Simulation summary

formula; symmetry; system; functional; remark; result
HfO2; Pca21; interstitial O next to interstitial O, charge -1, spin 1/2, about C1 symmetry, nucleus: Hf with 7 O at 2.05 to 2.24 Å, 2.05 Å from the atom with the most spin; DFT-HSE06; "this charge is never the stable one; the electron may be partly the host's own"; "net spin within the atom's Voronoi cell -0.009 electrons; site-projected net spin of p character (PAW sphere) -0.001 electrons; integrated d spin density inside the atomic PAW sphere -0.009 electrons"
4H-SiC; P6_3mc; (B_C–Si_C) defect complex, 4H polytype, charge 0, spin 1/2, on the quasi-cubic site of C and the quasi-cubic site of C, about C1 symmetry, nucleus: Si with 2 C at 1.85 Å, 1 B at 1.92 Å and 1 Si at 2.19 Å, 1.92 Å from the atom with the most spin; r²SCAN on HSE06 geometries; -; net spin within the atom's Voronoi cell 0.111 electrons